DFT results

Calculations on Be on In's site next to interstitial H in zinc-blende InP (F-43m) (charge 0, atom: P with 1 H at 1.42 Å and 3 In at 2.57 Å, 1.4 Å from the defect) with r²SCAN yield a net Bader charge on P in the ground state of -0.09 e and a change in P Bader charge relative to the perfect crystal of 0.73 e.